compound; symmetry; system; theory; remark; result
InGaZnO4; P2/m, no. 10; substitutional N on the O site complexed with a vacancy on the In sublattice, Ga and Zn ordered in rows, charge 0, spin 1, on the In site with 6 O at a mean 2.19 Å and the O site with 1 Ga and 3 In at a mean 2.15 Å, about C1 symmetry, nucleus: N with 1 O at 1.23 Å, 1 Zn at 2.13 Å and 2 In at 2.36 to 2.45 Å, part of the defect and with the most spin; PBEsol on HSE06 geometries; -; "a_iso(¹⁴N) 6.25 MHz; b(¹⁴N) in A∥ = a + 2b -10.2 MHz; e²Qq/h (¹⁴N) 1.43 MHz; N↑ − N↓ in the atom's Voronoi cell 0.788 electrons"
gaseous BH(AsH3); -; name: (arsine)hydridoboron; ωB97X-D3(BJ); "a ground state's spin is unsure; a species has a lower, rearranged form; the neutral has a lower form"; "Hirshfeld charge on B -0.21 e; q_Hirshfeld(terminal H on central B) -0.07 e; Hirshfeld charge on the arsine ligand 0.27 e; Hirshfeld spin population on the B atom 1.39; Hirshfeld spin population of the monatomic H ligand on the central B 0.09; Hirshfeld spin population on the arsine ligand 0.53"
AlH2Cl* on Al/Sc-terminated Al3Sc(111); -; -; RPBE//rev-vdW-DF2; "the same calculation in rev-vdW-DF2 missed its lab check; some starts fell apart, so it may be short-lived"; "adsorption energy, with more negative values meaning stronger binding -1.22 eV; E_form (ref. Al(s), HCl(g), H2(g)) -1.43 eV"
a-In-Ga-O (cation ratio In:Ga = 3:1); -; nearest metal to an H on metal at an O vacancy holding one H (charge +1); LAK ΔSCF on r2SCAN geometries; "not checked against measurements; a learned potential made the glass; some sites include a lasting rearrangement of the glass"; In 3d binding energy shift scatter (1σ, 5 sites where the selected atom is In) 0.11 eV
pair of neutral He and N atoms in vacuum; -; head-on impact, CM-frame energies, lowest electronic state obtained; scalar-relativistic r2SCAN; not checked against measurements; "minimum approach distance at an energy of 1 eV 1.643 Å; minimum approach distance at an energy of 3 eV 1.330 Å; minimum approach distance at an energy of 10 eV 0.741 Å; minimum approach distance at an energy of 30 eV 0.548 Å; minimum approach distance at an energy of 100 eV 0.3747 Å; minimum approach distance at an energy of 300 eV 0.2347 Å"
Si at the symmetric Σ3 (111)[1-10] tilt GB in body-centered cubic Mo; -; dopant on Mo site, 1.45 dopant atoms/nm²; r²SCAN; -; "shortest silicon-molybdenum distance 2.43 Å; Bader partial charge on the Si solute -0.66 e; GB expansion along the plane normal, referenced to the clean GB -0.08 Å"
(2×1)-reconstructed Si(100) surface with each dimer atom capped by one F; -; "N atom (in N2, which has no bond to the surface; bonded to N; one of 2 alike) of reacted N2O (split into N2 (with no bond to the surface) and O (on Si)), coverage 0.85 × 10¹⁴ cm⁻²"; r2SCAN ΔSCF on r2SCAN+rVV10 geometries; "not checked against measurements; other products may be lower"; initial-state N 1s CLS vs N bonded to N in N2O(g) 0.70 eV
aqueous [Y(HO2)(OH)(H2O)5]⁺ ion; -; "distorted dodecahedral, singlet, ligand bound by 1 O and 1 OH, protonated at coordinated O; ligand, in any protonation state: peroxide"; B3LYP-D4/C-PCM with no outer waters; -; "distance between yttrium and the coordinating oxygen of the ligand 2.254 Å; bond length from Y to the ligand's OH 2.455 Å; Y–OH bond length 2.170 Å; distance from Y to the nearest coordinated water oxygen 2.424 Å; maximum Y–O distance to coordinated water 2.464 Å"
gaseous Re(O)H; -; name: hydridooxorhenium; B2GP-PLYP-D3(BJ)//ωB97X-D3(BJ); "the singlet is spin-contaminated, so the true gap is probably about twice this; a ground state's spin is unsure"; singlet–triplet electronic energy gap (E_S − E_T) 0.27 eV
gas-phase reaction AlH2Cl → AlHCl + H; -; -; PBE0-D3(BJ); not checked against measurements; "reaction enthalpy at 298 K 330.2 kJ mol⁻¹; reaction entropy at 298 K and 1 bar 120 J/(mol K)"
Mg5In2; Ibam; r2SCAN structure, axes c < a < b; HSE06; -; "product of bulk resistivity and electron mean free path for current along a, with constant mean free path 16.2 ×10⁻¹⁶ Ω m²; (ρ₀λ)_b, constant mean free path 14.1 ×10⁻¹⁶ Ω m²; c-axis ρ₀λ figure of merit in the constant-mean-free-path approximation 17.9 ×10⁻¹⁶ Ω m²; resistivity-mean free path product ρλ in the constant-λ approximation (from the orientationally averaged conductivity) 15.9 ×10⁻¹⁶ Ω m²"
gaseous NbH2; -; name: niobium dihydride; binary-encounter-Bethe (BEB) theory on Hartree-Fock orbitals with an ωB97M-V threshold; "not checked against measurements; its ionization threshold is unsure; Hartree-Fock's electronic state may differ from DFT's"; "total electron-impact ionization cross section at 50 eV 6.98 Å²; total electron-impact ionization cross section at 70 eV 6.93 Å²; total electron-impact ionization cross section at 100 eV 6.46 Å²; total electron-impact ionization cross section at 200 eV 4.88 Å²; total electron-impact ionization cross section at 500 eV 2.78 Å²; total electron-impact ionization cross section at 1000 eV 1.66 Å²"
H atom transfer from adsorbed CH3N(CH2)CH3 to the Al-terminated RuAl(100) surface, leaving CH3N(CH2)CH2*; -; -; RPBE//rev-vdW-DF2; not checked against measurements; reaction energy for separately adsorbed reactants and products 0.14 eV
electron-impact ion-pair formation from gas-phase Co(C2H4) giving C2H4⁺ + Co⁻; -; -; r2SCAN-D4//ωB97X-D3(BJ); "not checked against measurements; a ground state's spin is unsure"; 0 K thermochemical threshold energy 10.36 eV
dissociative electron capture by gaseous SiCl2(CO) to give SiCl(CO)⁻ and atomic chlorine; -; -; PBE0-D3(BJ)//ωB97X-D3(BJ); not checked against measurements; 0 K thermochemical threshold energy 1.93 eV
SiI(CH3)3 adsorbed on Cu(111); -; -; rev-vdW-DF2; -; "shortest adsorbate-to-substrate I–Cu bond distance 2.78 Å; length of the longest C-Si bond within the adsorbed species 1.87 Å; r(Si–I) within the adsorbate 2.55 Å"